Simulation summary

- W3MoO12 (P4/mmm), -1% uniaxial strain along [001]: SevenNet-l3i5 (machine-learned potential) strain energy Es 2.638 meV atom⁻¹, uniaxial normal stress (compression negative) -5.968 GPa
- tetragonal VNb₂TaO₁₀ (P4̄), (001) plane strained biaxially by -2.4%: MACE-MPA-0 (machine-learned potential) (remark: doubtful) strain energy Es 6.071 meV atom⁻¹, mean in-plane stress σ∥ (positive = tensile) -2.346 GPa
- tetragonal NbOCl₃ (P4̄2₁m), uniaxial [100] strain of +1.2%: PET-OMat-S+D3(BJ) (machine-learned potential) strain energy Es 0.116 meV atom⁻¹, uniaxial normal stress (compression negative) 0.121 GPa
- cubic Li₈S₃O (Pm3̄m), (001) plane strained biaxially by +2.25%: GGA-PBEsol strain energy Es 4.519 meV atom⁻¹, mean in-plane stress σ∥ (positive = tensile) 2.409 GPa